DFT results

Formula	Space group	System	Method	Remark	Result
RbMgSb	No. 129	point defect Va(Mg)⁰, 48-site supercell	EV93	-	net spin magnetisation per cell 1.971 μB; largest on-site spin moment 0.132 μB
Hf₂Sn₂S₅Se₃	No. 6	point defect Sb(S) (site 2 of 5), 1 of 10 replaced	PBEsol	doubtful	net spin magnetisation per cell 0.293 μB; largest on-site spin moment 0.133 μB
potassium chromite	No. 12	point defect Pt(Cr), 1 of 8 replaced	LDA+U	doubtful: the run may have ended in a false, metastable or unconverged electronic or spin state	net spin magnetisation per cell 2 μB
In₂Ga₂SSe₃	No. 1	point defect As(S) (site 2 of 2), 1 of 4 replaced	rVV10	doubtful	net spin magnetisation per cell 0.420 μB; largest on-site spin moment 0.047 μB
Ga₂BP₃	No. 156	point defect Va(P)⁰ (next to 3 B and 1 Ga), 24-site supercell	TASK	-	net spin magnetisation per cell 1 μB; largest on-site spin moment 0.341 μB
LaTiP₂O₈	No. 5	point defect Cl(O) (site 4 of 4), 1 of 32 replaced	TM	-	net spin magnetisation per cell 5 μB; largest on-site spin moment 1.308 μB
GdSI	-	point defect P(S) in a sheet, 1 of 12 replaced	PBEsol	-	net spin magnetisation per cell 83 μB; largest on-site spin moment 6.920 μB
NaCl-type manganese mononitride	-	point defect Bi(Mn), 1 of 16 replaced	PBEsol	not the ground state; doubtful	net spin magnetisation per cell 42.49 μB
thortveitite-type scandium pyrogermanate	-	point defect W(Sc), 1 of 8 replaced	r²SCAN	-	net spin magnetisation per cell 3 μB
Rb₂VAs₂	No. 72	point defect Nb(V), 1 of 6 replaced	B3PW91	-	net spin magnetisation per cell 6 μB
Ba₃W₂O₉	No. 167	point defect As(W), 1 of 4 replaced	SCAN+rVV10	-	net spin magnetisation per cell 1 μB; largest on-site spin moment 0.197 μB
cubic yttrium oxide	No. 206	point defect Ba(Y) (site 1 of 2), 1 of 16 replaced	r²SCAN	-	net spin magnetisation per cell 1 μB; largest on-site spin moment 0.087 μB
Mg5NiO6	C2/m	neutral H interstitial, 36-atom cell	r²SCAN	-	net spin magnetisation per cell 5 μB; largest on-site spin moment 1.641 μB
La₄NS₃Cl₃	No. 186	point defect Si(N), 1 of 4 replaced	LDA	-	net spin magnetisation per cell 1 μB; largest on-site spin moment 0.468 μB
FeAl₂B₂	No. 127	point defect Cd(Al), 1 of 16 replaced	PBEsol	doubtful	net spin magnetisation per cell 0.000 μB
SrRuTeO₆	No. 149	point defect N(O), 1 of 18 replaced	PBEsol	-	net spin magnetisation per cell 5 μB; largest on-site spin moment 1.275 μB